DFT results

[r²SCAN+rVV10] triclinic niobium(IV) sulfide (space group P1): ΔEf = -1.19 eV per atom; vs measured: NbS2 (phase not stated): formation enthalpy = -356 kJ/mol (298.15 K)
[DFT (r2SCAN)] monoclinic Ti2RhIrSb2 (space group Pm): closest Rh–Sb contact distance = 2.63 Å, closest Ti–Ir contact distance = 2.64 Å, closest Ti–Rh contact distance = 2.64 Å, closest Ir–Sb contact distance = 2.65 Å
[DFT (r2SCAN)] tetragonal Cs4Au2Te (space group I-42d): 5p orbital population per Cs atom (occupied states) = 6.0, VBM-referenced center of mass of the occupied Cs 5p partial DOS = -8.68 eV, 5d orbital population per Au atom (occupied states) = 10, VBM-referenced center of mass of the occupied Au 5d partial DOS = -2.33 eV, 5s orbital population per Te atom (occupied states) = 1.8, VBM-referenced center of mass of the occupied Te 5s partial DOS = -8.67 eV
[DFT (r2SCAN)] tetragonal AgCu2TaS4 (space group I-42m): mn* parallel to the (001) plane = 0.88 mₑ, effective mass of electrons along the crystallographic c axis = 0.32 mₑ